CoFe in Cmmm, (010) face, 16.1 Å film by RPBE -> calculated band gap 0.00 eV; vs experimental value: bulk CoFe (phase not stated): band gap 0 eV (metallic, no gap)
GaB<sub>2</sub>As<sub>3</sub> in Imm2, (100) face, 3.6 Å film by r²SCAN -> ionization energy 5.50 eV
VTaC2 in R-3m by AM05 -> density of states within about 0.4 eV of the Fermi level 0.406 states/eV per atom
SrHfCO in R3m by MACE-MPA-0 (machine-learned potential) -> volume 14.8 Å³/atom